Simulation summary

compound	space group	system	lab value	method	remark	result
GaN	P-6m2	-	-	DFT-LDA	-	lowest zone-centre optic mode frequency (negative when imaginary) -124.5 cm⁻¹
NbTiBa2O6	#123	+2% uniaxial deformation along [100], cell otherwise fixed	-	SevenNet-0 (machine-learned potential)	-	energy difference ΔE with respect to the unstrained lattice 4.360 meV atom⁻¹; uniaxial normal stress (compression negative) 4.891 GPa
TaLaO2S2	#166	-	-	SevenNet-l3i5 (machine-learned potential)	-	E_form -1.9 eV/atom
stannite SnFeCu2S4	-	-	-	DFT (PBE)	-	density of states N(E) averaged over approximately EF ± 0.2 eV 0.343 states/eV per atom; spin polarization near the Fermi level -59.90 %; maximum local spin moment 3.116 μB
hexagonal InN	-	uniaxial strain ∥ [0001]: +1.5%	unstrained InN (P63mc): density 6.89 g/cm³ (298 K, Archimedean displacement); unstrained InN (hexagonal, P63mc): a = 3.548 Å	DFT (PBE)	-	length of lattice vector a 3.569 Å; lattice parameter c 5.878 Å; density ρ 6.597 g/cm³; ⟨dNN⟩ 2.188 Å; shortest center-to-vertex distance in the In coordination polyhedron 2.188 Å; d_max from In to its first coordination shell 2.205 Å
Sc3GaN4	R-3m	on the lattice of Sc3InN4	-	DFT (PBEsol)	-	theoretical minimum vertical band gap 1.528 eV
MnFe2Si	Fm-3m	-	-	DFT (PBEsol)	-	maximum local spin moment 2.430 μB
Ga3V	#223	at 20 GPa	-	DFT (PBEsol)	not the ground state; doubtful	net magnetic moment μ 0.1 μB per atom